DFT results

Calculations on the band of the C-C stretch of CH3 bonded to C (mixed with the rock of CH3 bonded to C; bend of CH bonded to two C and Ru; one mode per cell) at the reacting site after the step N-H* + Ru(EtCp)(dmpd) → N-Ru(EtCp)* + Hdmpd (dmpd = 2,4-dimethylpentadienyl) on β-phase Si3N4 (0001) surface with areal densities of 6.0 NH2/nm² and 6.0 NH/nm² (1.5 nm² surface cell) with PBEsol (remark: not checked against measurements; the product may have lower forms) yield an infrared band strength per cell for out-of-plane polarisation of 2.0 km/mol.
Calculations on a surface O atom (bonded to O and 3 Hf; 2.4 Å below the adsorbate-free surface's top heavy atom; one of 2 alike) beside reacted F2 (split into 2 × F (on Hf)) on (-111) face of monoclinic-phase HfO2 hydroxylated to 2.3 terminal and 2.3 bridging OH nm⁻² with 2.3 coadsorbed H2O nm⁻² (surface coverage 0.76 nm⁻²) with r2SCAN ΔSCF on r2SCAN+rVV10 geometries (remark: its lab check passed, but had no case like this; other products may be lower) yield an initial-state contribution to the O 1s core-level shift relative to the substrate peak of 2.15 eV.
With rev-vdW-DF2, we obtain for O incorporated interstitially just under the mixed Ni–Si termination of NiSi(010) (b<a<c axes, O at 1.7 atoms per nm², lowest-energy site in the 2.15–4.3 Å depth range) (remark: this method missed its lab check on pure metals; metastable, as a structure with a displaced host atom lies lower) a reaction energy for H2O(g) → O(absorbed) + H2(g) (negative if exothermic) of 2.13 eV and an energy relative to adsorbed O of 3.30 eV.
With ωB97X-D3(BJ), we obtain for the reaction of RhCl(PF3)2 with SiH2Cl2 to form Rh(SiHCl2)(PF3)2 and HCl in the gas phase (remark: an atom bridges the metal and another atom in the product) a ΔS_rxn at 298 K and 1 bar of -19.6 J/(mol K) and a ΔZPE of reaction of -7.1 kJ mol⁻¹.
With harmonic transition-state theory on rev-vdW-DF2, we obtain for HCOOH* dissociation into HCO* and OH* on O-precovered Ru(0001) (5.9 O/nm²) (supercell area of 1.02 nm²) (remark: this method missed its lab check on clean surfaces' barriers; the barrier may be too high, as the path starts above the reactants' lowest state) a log10 of the forward rate constant in s⁻¹ at 200 °C of 3.8, a log10 of the forward rate constant in s⁻¹ at 300 °C of 5.2, a log10 of the forward rate constant in s⁻¹ at 400 °C of 6.3 and a log10(k_rev/s⁻¹) at 300 °C, per site at unit coverages of 5.9.
With PBEsol, we obtain for the band of the antisymmetric C-H stretch of CH3 bonded to C (2 modes per cell) at the reacting site before the step O-Hf(NEtMe)(OH)2* + H2O → O-Hf(OH)3* + HNEtMe (earlier: Hf(NEtMe)4 binds at O-H and loses NEtMe as HNEtMe, then H2O replaces the grafted group's NEtMe with OH, releasing HNEtMe (twice)) on (101)-oriented alpha-cristobalite SiO2 with 4.9 Q3 Si-OH surface sites per nm² (1.6 nm² surface cell) (remark: not checked against measurements) an infrared band strength per cell for out-of-plane polarisation of 18 km/mol.
Calculations on a Mo-on-In substitution paired with a Ga-on-In substitution in bixbyite In2O3 (Ia-3, no. 206) (charge +2, spin 1/2, on the In site with 6 O at a mean 2.19 Å and the In site with 6 O at a mean 2.19 Å, about C1 symmetry, nucleus: In with 6 O at 2.11 to 2.30 Å, 3.37 Å from the atom with the most spin) with PBEsol on HSE06 geometries yield a CQ(¹¹⁵In) of 170 MHz and a spin density integrated over the atom's Voronoi cell of 0.014 electrons.
With r2SCAN on r2SCAN+rVV10 geometries, we obtain for one N2 molecule in GeSe (amorphous) (remark: not checked against measurements; a learned potential made the glass) a median over 5 cells of the minimum solution energy (relative to the free gas, negative if bound) of 0.50 eV.